First-principles data

At the r²SCAN+rVV10 level, tetragonal Hg2CdZnS4 (space group I-42m) shows a bulk modulus of 67 GPa.

According to r2SCAN, orthorhombic ScHf5Si4 (space group Amm2) has a bulk modulus of 138 GPa.

At the r2SCAN level, CuAu-ordered GaAlAs2 (space group P-4m2) shows a bulk modulus of 74 GPa.

According to r2SCAN, monoclinic Sc6Sb5Se (space group C2/m) has a bulk modulus of 72 GPa.